DFT results

- bare W(110) slab, reaction MoOCl4 → MoOCl3* + Cl* at a full inhibitor layer of aniline (bound by aniline → C6H6N* + ½ H2; 2.7 per nm²), 1.48 nm² periodic slab, gas held at 10 Pa: transition-state theory on rev-vdW-DF2//r2SCAN+rVV10 (remark: not checked against measurements; with estimated vibrations) Arrhenius activation energy of the surface reaction starting from the adsorbed state at 400 °C 2.67 eV, log10 of the first-order rate constant for reaction of the adsorbed species, in s⁻¹, at 400 °C -6.8, log10(k_rev/s⁻¹) at 400 °C -10.1, base-10 logarithm of the reactive sticking coefficient, 400 °C -4.7
- bare Mo(110) slab, reaction [C12H28NSi]* + Mo(CO)6 → [C12H28NSi]Mo(CO)5* + CO at a full inhibitor layer of (dimethylamino)dimethyl(octyl)silane (bound by SiMe2(nOct)(NMe2) → SiC12H28N* + ½ H2; 2.6 per nm²), 1.54 nm² periodic slab, gas held at 10 Pa: transition-state theory on r2SCAN+rVV10 (remark: not checked against measurements; from a constrained structure, not a true saddle; with estimated vibrations) Arrhenius activation energy of the surface reaction starting from the adsorbed state at 250 °C 1.57 eV, log10 of the first-order rate constant for reaction of the adsorbed species, in s⁻¹, at 250 °C -6.1, log10(k_rev/s⁻¹) at 250 °C 4.4, base-10 logarithm of the reactive sticking coefficient, 250 °C -18.4
- a-WO3 surface (4.1 OH nm⁻²) representing the native oxide of tungsten, reaction [C2H3O2]* + MoCl5 → Cl* + [C2H3O2]MoCl4 at a full inhibitor layer of acetic acid (bound by AcOH + OH* → C2H3O2* + H2O; 3.4 per nm²), less one molecule per cell,, 1.46 nm² periodic slab, gas held at 10 Pa: transition-state theory on r2SCAN+rVV10 (remark: not checked against measurements; from a constrained structure, not a true saddle; one patch of a glass that a learned potential made; with estimated vibrations) Arrhenius activation energy of the surface reaction starting from the adsorbed state at 400 °C 1.32 eV, log10 of the frequency factor for reaction of the adsorbed molecule in s⁻¹ at 400 °C 13.2, log10 of the first-order rate constant for reaction of the adsorbed species, in s⁻¹, at 400 °C 3.3, log10(k_rev/s⁻¹) at 400 °C 6.1, base-10 logarithm of the reactive sticking coefficient, 400 °C -6.5
- amorphous SiO2 with 4.1 OH per nm², reaction C10H23Si* + H2 → C10H24Si + H* at a full inhibitor layer of (dimethylamino)dimethyl(octyl)silane (bound by SiMe2(nOct)(NMe2) + H* → SiC10H23* + C2H7N; 2.8 per nm²), 1.45 nm² cell, gas at 10 Pa: transition-state theory on ωB97M-V//r2SCAN+rVV10 (remark: r2SCAN+rVV10 missed its lab check on layers' densities and losses; crowded by its periodic images; one patch of a glass that a learned potential made; the reference surface relaxed to a lower form; the slab has a lower form) Arrhenius activation energy of the surface reaction starting from the adsorbed state at 250 °C 2.58 eV, log10 of the first-order rate constant for reaction of the adsorbed species, in s⁻¹, at 250 °C -13.9, log10(k_rev/s⁻¹) at 250 °C -2.4, base-10 logarithm of the reactive sticking coefficient, 250 °C -27.3